DFT results

formula	space group	case	method	remark	result	measured
wurtzite Si₀.₅Ge₀.₅	-	-	r2SCAN	-	theoretical max. energy gap near E_F 0.666 eV; theoretical HOMO-LUMO gap 0.666 eV	Si0.5Ge0.5 (alloy, amorphous): optical gap 1.43 eV (film, hydrogenated a-Si,Ge:H, about 50 at.% Ge, magnetron sputtered, Tauc plot)
CuZnO₂ (copper zinc oxide)	#51	(110) surface plane, 3.9 Å slab	PBEsol	-	surface formation energy 0.4 J m-2	-
intermetallic Ta₂V₃Mn	#166	-	PBEsol	-	density of states within about 0.4 eV of the Fermi energy 0.604 states/eV per atom	-
GaP (gallium phosphide)	-	neutral O interstitial defect (Oᵢ), 32-atom host supercell	HSE06@PBE	-	theoretical max. energy gap near E_F 2.049 eV; theoretical HOMO-LUMO gap 2.049 eV	undoped GaP (cubic, F-43m): band gap 2.26 eV (300 K)
ordered In₀.₅Ga₀.₅Bi	#115	(001) surface plane, 9.6 Å slab	WC	doubtful	density of states within about 0.2 eV of the Fermi energy 0.318 states/eV per atom	-
ordered Sc₀.₆In₀.₂Al₀.₂N	#107	(110) surface plane, 8.9 Å slab	PBEsol	-	average nearest-neighbor distance ⟨d_NN⟩ 2.113 angstrom; vertical distance between the film's topmost and bottommost nuclei 6.959 angstrom; smallest interatomic separation 1.974 angstrom	-
Pb8SeS7	-	sheet	r2SCAN	-	CBM depth below vacuum 2.6 eV	-
BaSrRuO₄ (barium strontium ruthenium oxide)	#107	-	LDA	-	lattice parameter a 3.860 angstrom; unit cell dimension c 12.95 angstrom; calculated density 6.712 g/cm³; average nearest-neighbor distance ⟨d_NN⟩ 2.136 angstrom; average distance d_avg from Ru to the 6 nearest atoms 1.971 angstrom	-